Ru monomer on Mo(110) with a quarter of the first-layer atoms replaced by Ti; transition-state theory on r2SCAN+rVV10 (remark: not checked against measurements; the added element's arrangement is assumed); hopping rate per path in the easiest direction at 25 °C: 0.042 s⁻¹; hopping rate per path in the easiest direction at 100 °C: 24 s⁻¹; hopping rate per path in the easiest direction at 250 °C: 32000 s⁻¹; hopping rate per path in the easiest direction at 400 °C: 1.7e+06 s⁻¹
amorphous InGaZnO4 of low density (5.24 g/cm³), Zn atom (bonded to 3 O; 1.56 Å from the defect) at an O vacancy (charge 0; the missing O was bonded to 1 In and 2 Zn; nearest metals Zn at 1.6 Å, In at 1.8 Å, Zn at 2.1 Å, Zn at 3.8 Å and In at 4.0 Å); LAK on r2SCAN geometries (remark: such values missed their lab check; a learned potential made the glass); ⁶⁷Zn quadrupole coupling C_Q (eQV_zz/h): 26.5 MHz
surface reaction CH3C(C)CC(CH3)CO_ads → CH3C(C)CCCH3_ads + CO_ads over Ru(10-11); harmonic transition-state theory on rev-vdW-DF2 (remark: this method missed its lab check on barriers); log₁₀ of the forward rate constant k_f (s⁻¹) at 200 °C: 3.2; log₁₀ of the forward rate constant k_f (s⁻¹) at 300 °C: 5.1; log₁₀ of the forward rate constant k_f (s⁻¹) at 400 °C: 6.5; log10 of the reverse rate constant in s⁻¹ at 300 °C, per site at unit coverages: -0.2
low-cristobalite SiO2(101) with 4.9 single silanol groups per square nanometre, reaction O-Hf(NEt2)3* + H2S → O-Hf(NEt2)2(SH)* + HNEt2 (co-reactant's ligand exchange; following O-H* + Hf(NEt2)4 → O-Hf(NEt2)3* + HNEt2; the grafted Hf is bonded to one O and one OH of the surface), A = 1.63 nm² per surface cell; r2SCAN+rVV10; transition-state interatomic distance of the H–N bond made in the reaction: 1.32 Å; transition-state interatomic distance of the Hf–S bond made in the reaction: 3.91 Å; d(S–H) at the TS (bond cleaved): 1.63 Å; d(Hf–N) at the TS (bond cleaved): 2.15 Å; lower bound on the magnitude of the imaginary frequency at the transition state: 703 cm^-1
HfO2 [Pca21], Y on Hf's site, net spin 1 μB at charge 0 and 0 μB at charge -1; HISS + one-dimensional multiphonon theory with HSE06 coupling (remark: the same atoms are lower as another defect; the carrier changes its orbital on the way; from an extrapolated curve; near or past the s-wave limit, so it only shows fast capture; such values missed their lab check badly, and real capture can be far faster); direct NMP hole capture cross section, 300 K, charge state -1: 3.2e-13 cm²
Si(100)-(2×1) with two Cl atoms per dimer, one at each end, C atom (bonded to 2 N, and to Si of the surface) of intact adsorbed 1,3-dimethylimidazol-2-ylidene, adsorbed at a surface density of 0.85 × 10¹⁴ per cm²; r2SCAN ΔSCF on r2SCAN+rVV10 geometries (remark: not checked against measurements; a bond of the surface opens; less sure, as electrons probably drifted into a level that the hole pulls down); core-level C 1s binding-energy shift (relative to C bonded to 2 N in gaseous IMe): 2.07 eV; final-state (screening) part of the C 1s shift (relative to C bonded to 2 N in gaseous IMe): -2.00 eV
beta-silicon nitride, technetium-for-silicon substitution (Tc_{Si}), lowest-energy configuration for each charge state; DD-r2SCAN (remark: not checked against measurements); V_rel (q = 0): 7.6 Å3
reaction AlH3* + CuI* → AlH3I* + Cu* on Cu(111); rev-vdW-DF2 (remark: this method puts whole depositions too far uphill; a bond is so stretched that an adsorbate may be little more than its pieces); ΔE_r (each adsorbed species calculated separately): 0.17 eV